Computed values

crystal; system; functional; remark; result
Si–Ge bond cleavage in Si(SiH3)2(OH)-GeH3 (a cluster model of SiGe) by HF2⁻ in aqueous solution; 3 further explicit waters, etchant at 1 mol/L, associative path; ωB97M-V/SMD//B3LYP-D4; "this method missed its lab check; in ωB97M-V/SMD it lies below a neighboring minimum, so is no barrier from that side"; Gibbs free energy of TS3 (H transfer) relative to the separated reactants at 25 °C 34.4 kJ/mol
aq. H2O2 oxidation of InCl2(H2O)-SbH2 (In-Sb bond, InSb cluster model); 3 further explicit waters, etchant at 1 mol/L, multistep oxidation; PBE0-D3(BJ)/SMD//B3LYP-D4; "this method missed its lab check; in ωB97M-V/SMD it lies below a neighboring minimum, so is no barrier from that side; the vibrations don't confirm a saddle; includes the metal's uptake of water; the metal may hold too few waters"; ΔG‡ for In-Sb bond cleavage via TS3 measured from the separated reactants at 25 °C -235.4 kJ/mol
aqueous etch step in which H2O, aided by ethylenediamine (en), breaks the Si-O bond of the SiO2 model cluster Si(OSiH3)F2-OSiH3; 3 further explicit waters, etchant at 1 mol/L, associative path; PBE0-D3(BJ)/SMD//B3LYP-D4; "this method missed its lab check; in ωB97M-V/SMD it lies below a neighboring minimum, so is no barrier from that side"; Gibbs free energy of TS3 (H transfer) relative to the separated reactants at 25 °C -19.8 kJ/mol
the aqueous cleavage of the Si-N bond of Si(NH2)3-NHSiH3 (a cluster model of silicon nitride) by water; 3 further explicit waters, in pure water, associative path; ωB97M-V/SMD//B3LYP-D4; "this method missed its lab check; in ωB97M-V/SMD it lies below a neighboring minimum, so is no barrier from that side"; Gibbs free energy of TS3 (H transfer) relative to the separated reactants at 25 °C 27.9 kJ/mol
aqueous cleavage of the Si-Si bond of SiH3-SiH3 (a cluster model of silicon) by water (helped by ethylenediamine); 3 further explicit waters, etchant at 1 mol/L, associative path; PBE0-D3(BJ)/SMD//B3LYP-D4; "this method missed its lab check; in ωB97M-V/SMD it lies below a neighboring minimum, so is no barrier from that side"; Gibbs free energy of TS3 (H transfer) relative to the separated reactants at 25 °C 45.4 kJ/mol
aqueous-phase Si–Ge bond scission in the SiGe cluster model Si(GeH3)(OH)2-GeH3 by HF in the presence of HCl; 3 further explicit waters, etchant at 1 mol/L, its parts already together, associative path; ωB97M-V/C-PCM//B3LYP-D4; "this method missed its lab check; in ωB97M-V/SMD it lies below a neighboring minimum, so is no barrier from that side"; Gibbs energy ΔG of transition state 3 (involving 2 hydrogen transfers) at 25 °C referenced to the reactants at infinite separation 64.5 kJ/mol
the aqueous cleavage of the In-Sb bond of InCl2(H2O)-SbH2 (a cluster model of InSb) by HF; 3 further explicit waters, etchant at 1 mol/L, a path on which the metal first binds the new group; PBE0-D3(BJ)/SMD//B3LYP-D4; "this method missed its lab check; the vibrations don't confirm a saddle; includes the metal's uptake of water; the metal may hold too few waters"; ΔG‡ for In-Sb bond cleavage via TS3 measured from the separated reactants at 25 °C 71.0 kJ/mol
the aqueous cleavage of the Si-N bond of Si(NH2)F2-NH2 (a cluster model of silicon nitride) by F⁻; 3 further explicit waters, etchant at 1 mol/L, associative path; r²SCAN-D4/SMD//B3LYP-D4; "this method missed its lab check; in ωB97M-V/SMD it lies below a neighboring minimum, so is no barrier from that side"; Gibbs energy ΔG of transition state 3 (involving 2 hydrogen transfers) at 25 °C referenced to the reactants at infinite separation 10.0 kJ/mol
the aqueous cleavage of the Si-Si bond of SiH2(OH)-Si(OH)3 (a cluster model of silicon) by HF; 3 further explicit waters, etchant at 1 mol/L, associative path; PBE0-D3(BJ)/SMD//B3LYP-D4; "this method missed its lab check; in ωB97M-V/SMD it lies below a neighboring minimum, so is no barrier from that side"; Gibbs energy ΔG of transition state 3 (involving 3 hydrogen transfers) at 25 °C referenced to the reactants at infinite separation 69.0 kJ/mol
H3PO4-mediated Ge–O bond scission in the GeO2 model cluster GeCl(OH)2-OGeH3 in water; 3 further explicit waters, etchant at 1 mol/L, associative path; ωB97M-V/C-PCM//B3LYP-D4; "this method missed its lab check; in ωB97M-V/SMD it lies below a neighboring minimum, so is no barrier from that side"; ΔG‡ for Ge-O bond cleavage via TS3 measured from the separated reactants at 25 °C 32.0 kJ/mol
aqueous cleavage of the Si-Ge bond of Si(OSiH3)2(GeH3)-GeH3 (a cluster model of SiGe under its native oxide) by HF; 3 further explicit waters, etchant at 1 mol/L, associative path; PBE0-D3(BJ)/SMD//B3LYP-D4; "this method missed its lab check; in ωB97M-V/SMD it lies below a neighboring minimum, so is no barrier from that side"; Gibbs free energy of TS3 (H transfer) relative to the separated reactants at 25 °C 35.9 kJ/mol
Ga–As bond cleavage in Ga(OH)2(H2O)-AsH2 (GaAs cluster model) by acetic acid in aqueous solution; 3 further explicit waters, etchant at 1 mol/L, a path on which the metal first binds the new group; LC-ωPBE-D3(BJ)/SMD//B3LYP-D4; "this method missed its lab check; in ωB97M-V/SMD it lies below a neighboring minimum, so is no barrier from that side; includes the metal's uptake of water; the metal may hold too few waters"; ΔG‡ for Ga-As bond cleavage via TS3 measured from the separated reactants at 25 °C 2.7 kJ/mol